Computed values

Ta4NbC5, (001) surface slab, t ≈ 9 Å, outermost Ta atoms replaced with V by r2SCAN -> density of electronic states g(E) within roughly 0.2 eV on either side of the Fermi level 0.534 states/eV per atom
orthorhombic Hf3Ti2In (space group Cmmm, no. 65) by SOGGA -> density of electronic states g(E) within roughly 0.2 eV on either side of the Fermi level 1.214 states/eV per atom
hexagonal ZrNbW2N4(11-20) slab (space group P-6m2, no. 187), 5.9 Å slab by vdW-DF-cx -> density of electronic states g(E) within roughly 0.2 eV on either side of the Fermi level 0.600 states/eV per atom
tetragonal SrCa2Pd2 (space group P4/mbm, no. 127) by PBEsol (remark: doubtful) -> density of electronic states g(E) within roughly 0.2 eV on either side of the Fermi level 0.322 states/eV per atom